DFT results

formula	system	functional	remark	polar cation–anion off-centring along the film normal in cation layer 7 [angstrom]	polar cation–anion off-centring along the film normal in cation layer 8 [angstrom]
Mo(110)/wz-Al0.67Sc0.33N(0001)/Mo(110) heterostructure under short-circuit conditions	8 cation planes thick, ordered alloy with zigzag chains of the rarer cation, bcc Mo strained to fit the film, single domain, with 1/3 O added for each outermost cation at its top interface, polarized toward the top interface, planes counted from the interface that the polarization points away from	r2SCAN+rVV10	not checked against measurements; an interface reacted	0.51	0.34